Simulation summary

reconstructed, unterminated β-Si3N4(0001) slab, one impact of a neutral 25 eV C atom, incidence along the surface normal, lateral distance 1.78 Å to the N atom 0.8 Å below the top and 0.46 Å to the Si atom 1.9 Å below the top, slab temperature 0 K by r2SCAN molecular dynamics (remark: one trajectory, not a mean) → greatest depth of the C (below the host's highest atom, negative above it) 0.89 Å, closest approach of the projectile to any N atom 1.07 Å, closest approach of the projectile to any Si atom 1.18 Å, greatest recoil energy of any of the slab's Si atoms 13.40 eV, greatest recoil energy of any of the slab's N atoms 7.96 eV